Computed values

Task: estimate the r²SCAN+rVV10, against HSE06's band edges result for interstitial H in Cs2In2Sb3 [P21/c].
Answer: energy separation between the deepest defect level and the nearest band edge 0.65 eV, donor energy level below the bottom of the conduction band 0.83 eV, acceptor ionization energy 0.65 eV and defect formation energy of interstitial hydrogen in the +1 charge state for EF at the top of the valence band 0.80 eV

Task: estimate the r²SCAN result for the (0 1 0) surface of Bi3Ta12SbO36 [Cm] (remark: perhaps lowered by a distortion).
Answer: surface energy σ 0.92 J/m²

Task: estimate the r²SCAN+rVV10 result for Lu6WO12 [R-3].
Answer: ρ 9.86 g/cm³, energy above the convex hull of competing phases -11 meV/atom and atomization energy per atom 7.35 eV per atom

Q: What does DD-RSH-CAM with spin-orbit coupling give for tetragonal CaWO4?
A: The calculated DD-RSH-CAM minimum direct gap minus fundamental gap is 0.00 eV.

Task: estimate the PBEsol result for Ni8Si [I4/mmm].
Answer: max. atomic moment 0.36 Bohr magnetons, magnetisation μ0M 0.31 T, magnitude of the spin polarisation P at the Fermi energy 52 % and energetic preference for ferromagnetism over the lowest-lying alternative ordering 6 meV per magnetic atom

Q: What does r²SCAN give for TiNb3C4 [Cmmm]?
A: The total magnetic moment per atom is 0.00 μ_B/atom.

Q: What does r²SCAN+rVV10 give for PrInO3 [Pnma]?
A: The mean atomic volume is 13.7 Å3/atom.

Q: What does r²SCAN give for GaAl8 [I4/mmm]?
A: The ρ is 3.29 g/cm³, the energy above the convex hull of competing phases is 26 meV/atom, the atomization energy per atom is 3.48 eV per atom and the density of states at the Fermi level is 0.37 per eV per atom.

Q: What does r²SCAN give for Zr12Si3O28(PO4)Cl [C2] (no spin)?
A: The mean atomic volume is 10.9 Å3/atom.

Task: estimate the r²SCAN result for TlCu7Ga8O16 [P1].
Answer: ρ 5.97 g/cm³, energy above the convex hull of competing phases 174 meV/atom and atomization energy per atom 4.39 eV per atom

Task: estimate the r²SCAN+rVV10 result for BaCe(CO3)2F [R-3m] (remark: the magnetic order is undecided).
Answer: max. atomic moment 0.94 Bohr magnetons, magnetisation μ0M 0.08 T and energetic preference for ferromagnetism over the lowest-lying alternative ordering 0.0 meV per magnetic atom

Task: estimate the r²SCAN result for TaSb2 [C2/m].
Answer: ρ 10.32 g/cm³, energy above the convex hull of competing phases -52 meV/atom, atomization energy per atom 4.49 eV per atom and density of states at the Fermi level 0.11 per eV per atom

Q: What does r²SCAN give for the (1 1 -1) surface of Y16Al15MoO48 [P-1]?
A: The surface energy σ is 1.63 J/m².

Q: What does r²SCAN give for a neutral vacant nitrogen site (Vac_N) in HfZr7N8 [Fm-3m]?
A: The total magnetic moment change ΔM upon vacancy formation is 0.00 Bohr magnetons.

Task: estimate the r²SCAN result for Y2Al3Si [R-3m].
Answer: total magnetic moment per atom 0.00 μ_B/atom

Task: estimate the r²SCAN result for TiTaC [Pnma].
Answer: total magnetic moment per atom 0.00 μ_B/atom

Task: estimate the r²SCAN result for the (1 0 1) surface of NbNi2B2 [Pmmn].
Answer: electron work function 4.89 eV

Q: What does DD-r²SCANH with spin-orbit coupling give for ZnAl2GeN4 [I-42m]?
A: The bandgap difference (lowest direct − fundamental, DD-r2SCANH) is 0.00 eV.

Q: What does r²SCAN give for fluorine dissolved at low concentration in Y4C5 [Pbam]?
A: The E_sol(F_C) is -4.99 eV, the E_sol(F_C) at the solubility limit is 1.14 eV and the change in supercell volume on replacing one carbon atom with fluorine is -2.1 Å^3.

Q: What does GLLB-SC give for Ba3SnO5 [I4/mcm]?
A: The calculated difference between the direct and fundamental band gaps (GLLB-SC) is 0.00 eV.

Q: What does r²SCAN give for the (001) surface of ThSbTe [P4/nmm]?
A: The electron work function is 3.88 eV.

Task: estimate the r²SCAN result for FeTiTe [F-43m].
Answer: ρ 7.70 g/cm³, energy above the convex hull of competing phases 150 meV/atom and atomization energy per atom 4.28 eV per atom

Q: What does r²SCAN give for Sr7MgRu8F48 [P1]?
A: The Debye sound velocity is 2.19 km s⁻¹, the maximum speed of sound in any direction is 4.49 km s⁻¹, the min. single-crystal sound speed (all directions) is 1.59 km s⁻¹, the Zac (polycrystalline) is 16.3 MRayl and the amorphous limit of the lattice thermal conductivity at 300 K from the Cahill model is 0.71 W/mK.

Q: What does HSE06 give for BiCoSb14Te24 [Cm]?
A: The calculated energy gap is 0.00 eV.